Calculated properties

| crystal | method | remark | result |
|---|---|---|---|
| dissociation step *CHC(C)CH → *CHCC + *CH on the (111) facet of Mo | harmonic transition-state theory on RPBE//rev-vdW-DF2 | the barrier may be too low, as DFT didn't follow the whole path | log10 of the forward rate coefficient in s⁻¹ at 200 °C 5.6; log10 of the forward rate coefficient in s⁻¹ at 300 °C 7.0; log10 of the forward rate coefficient in s⁻¹ at 400 °C 8.0; log10 of the site-normalized backward rate constant in s⁻¹ at unit coverages, 300 °C 4.1 |
| the reaction SiI2N(CH3)2* → N(CH3)2* + SiI2* on Si-terminated C54-TiSi2(111) | harmonic transition-state theory on r2SCAN+rVV10//rev-vdW-DF2 | the same calculation in rev-vdW-DF2 missed its lab check on barriers | log10 of the forward rate coefficient in s⁻¹ at 200 °C 7.1; log10 of the forward rate coefficient in s⁻¹ at 300 °C 8.3; log10 of the forward rate coefficient in s⁻¹ at 400 °C 9.1; log10 of the site-normalized backward rate constant in s⁻¹ at unit coverages, 300 °C 9.6 |
| dissociation step *SiHOH → *OH + *SiH on the (0001) facet of Ru | harmonic transition-state theory on RPBE//rev-vdW-DF2 | a bond is so stretched that an adsorbate may be little more than its pieces; the barrier may be far too high, as the path may not begin at the reactant's lowest pose | log10 of the forward rate coefficient in s⁻¹ at 200 °C -4.8; log10 of the forward rate coefficient in s⁻¹ at 300 °C -1.9; log10 of the forward rate coefficient in s⁻¹ at 400 °C 0.2 |
| CH2CHCHCH2(a) → CH2CHCCH2(a) + H(a) on the Ir(211) facet | harmonic transition-state theory on RPBE//rev-vdW-DF2 | - | log10 of the forward rate coefficient in s⁻¹ at 200 °C 3.1; log10 of the forward rate coefficient in s⁻¹ at 300 °C 4.8; log10 of the forward rate coefficient in s⁻¹ at 400 °C 6.0; log10 of the site-normalized backward rate constant in s⁻¹ at unit coverages, 300 °C 7.4; log10 of the reactive uptake coefficient per gas-surface collision at T = 300 °C 0.0 |